r2SCAN+rVV10 predicts that LaAuS$_{2}$ [Pnnm, No. 58] has a m$_{e}$* along b of 0.30 m_0, an electron effective mass along [001] of 0.49 m_0 and an electron effective mass along the a axis of 0.54 m_0.
r2SCAN+rVV10 predicts that MoSeS (molybdenum sulfide selenide) [P-6m2, No. 187] has a conduction-band effective mass parallel to the ab plane of 0.43 m_0.
DFT (r2SCAN) gives Fr$_{3}$Ag$_{2}$F$_{9}$ [P-3m1, No. 164] a conduction-band effective mass parallel to the ab plane of 3.0 m_0.
r2SCAN+rVV10 gives Tl$_{2}$PbCl$_{2}$F$_{2}$ [I4/mmm, No. 139] a conduction-band effective mass parallel to the ab plane of 0.94 m_0 and an electron effective mass along [001] of 0.62 m_0.
r2SCAN+rVV10 gives C$_{11}$H$_{13}$FN$_{2}$O$_{5}$ [P-1, No. 2] a m$_{e}$* along b of 2.1 m_0.
r2SCAN+U gives BaBe$_{2}$MnF$_{8}$ [C2/m, No. 12] a m$_{e}$* (20° from a*) of 0.57 m_0, a m$_{e}$* along b of 0.59 m_0 and an effective mass of electrons at an angle of 20° to the crystallographic c axis of 0.66 m_0.
DFT (r2SCAN) gives KCoHfS$_{3}$ [P2$_{1}$/m, No. 11] a m$_{e}$* along b of 0.33 m_0, a m$_{e}$* (7° from a*) of 1.0 m_0 and an effective mass of electrons at an angle of 7° to the crystallographic c axis of 3.0 m_0.
DFT (r2SCAN) predicts that 6H-Ba$_{3}$SmRu$_{2}$O$_{9}$ has a conduction-band effective mass parallel to the ab plane of 2.2 m_0 and an electron effective mass along [001] of 1.3 m_0.
r2SCAN+U gives La5NiRe3O16 [P-1] an effective mass of electrons (11° from the normal to the a–c plane) of 6.6 m_0, an electron effective mass at 8° from [10−1] of 20 m_0 and a m$_{e}$* (31° from a*) of 40 m_0.
DFT (r2SCAN) gives Cs$_{2}$Th(BO$_{3}$)$_{2}$ [R-3m, No. 166] a conduction-band effective mass parallel to the ab plane of 0.97 m_0 and an electron effective mass along [001] of 0.73 m_0.
DFT (r2SCAN) gives LaIrF$_{6}$ [P-31c, No. 163] a conduction-band effective mass parallel to the ab plane of 11 m_0 and an electron effective mass along [001] of 6.5 m_0.
DFT (r2SCAN) predicts that KLi2Sb3S6 [C2/m] has a m$_{e}$* along b of 0.19 m_0, an electron mass 20° off the ab-plane normal of 0.56 m_0 and an electron effective mass at 4° from [10−1] of 2.7 m_0.
DFT (r2SCAN) predicts that Ba$_{2}$As$_{6}$O$_{11}$ [P-1, No. 2] has a m$_{e}$* (9° from a*) of 1.7 m_0, an effective mass of electrons at an angle of 2° to the crystallographic c axis of 4.8 m_0 and an electron effective mass m* parallel to the reciprocal axis b* of 49 m_0.
DFT (r2SCAN) gives La$_{6}$CmO$_{12}$ [R-3, No. 148] a conduction-band effective mass parallel to the ab plane of 3.0 m_0 and an electron effective mass along [001] of 4.4 m_0.
r2SCAN+rVV10 predicts that BaAl$_{2}$S$_{4}$ (barium thioaluminate) [I422, No. 97] has a conduction-band effective mass parallel to the ab plane of 0.84 m_0 and an electron effective mass along [001] of 0.51 m_0.
DFT (r2SCAN) gives Zr2Ir2BiAs [Pm] an effective mass of electrons at an angle of 4° to the crystallographic c axis of 0.12 m_0 and an effective mass of electrons in the plane perpendicular to that direction of 0.11 m_0.
DFT (r2SCAN) predicts that Li$_{4}$Tb$_{3}$BiS$_{8}$ [R-3m, No. 166] has a conduction-band effective mass parallel to the ab plane of 0.55 m_0 and an electron effective mass along [001] of 0.69 m_0.
r2SCAN+rVV10 gives ZrBr$_{4}$ (zirconium tetrabromide) [P2/c, No. 13] an electron effective mass along [001] of 2.3 m_0, a conduction-band effective mass along the bc-plane normal of 4.6 m_0 and a m$_{e}$* along b of 7.1 m_0.
r2SCAN+rVV10 predicts that GaSe2 [P-1] has a m$_{e}$* (4° from a*) of 0.26 m_0, an electron effective mass at 15° from [01−1] of 0.78 m_0 and an electron effective mass at 8° from [011] of 1.1 m_0.
r2SCAN+rVV10 predicts that Sn2P2S6 [C2/m] has a m$_{e}$* along b of 0.37 m_0, an effective mass m$_{n}$* for electrons 13° away from the a axis of 0.43 m_0 and an electron mass 13° off the ab-plane normal of 0.83 m_0.
DFT (r2SCAN) predicts that Gd$_{2}$CuO$_{4}$ (gadolinium cuprate) [Cmce, No. 64] has a m$_{e}$* along b of 0.75 m_0 and an electron effective mass along [001] of 0.75 m_0.
r2SCAN+rVV10 gives (NH$_{4}$)$_{2}$PO$_{2}$NH$_{2}$S [P-1, No. 2] an electron effective mass at 23° from [101] of 0.45 m_0, an electron effective mass at 16° from [110] of 0.47 m_0 and an electron effective mass at 12° from [1−1−1] of 0.49 m_0.
DFT (r2SCAN) predicts that Y$_{3}$BiS$_{6}$ [P2$_{1}$/m, No. 11] has a m$_{e}$* along b of 0.48 m_0 and an electron effective mass along [001] of 2.2 m_0.
DFT (r2SCAN) predicts that TaVO$_{5}$ [P4/n, No. 85] has a conduction-band effective mass parallel to the ab plane of 0.72 m_0 and an electron effective mass along [001] of 13 m_0.